{"formula": "oxygen-vacancy–hydrogen complex near the interface of amorphous-SiO₂-capped monolayer MoS₂", "case": "1.8 Å into the amorphous SiO2 from interface 1", "xc": "r2SCAN+rVV10", "remark": "one site in one model; shallow levels aren't counted; includes a wider rearrangement of the stack", "stable charge with the Fermi level at the VBM of monolayer MoS2 [e]": 1, "stable charge with the Fermi level at the CBM of monolayer MoS2 [e]": 0.00}